S5TaW in C2/c (at 4.5 GPa) was studied in PET-OMat-S (machine-learned potential), where its mean atomic volume equals 21.0 A^3/atom.
HgSnSr2 in P4/mmm (P4/mmm order with 33% unlike pairs) was studied in PET-OMAD-S (machine-learned potential), where its ΔE relative to the Fm-3m configuration equals 58.93 meV per atom.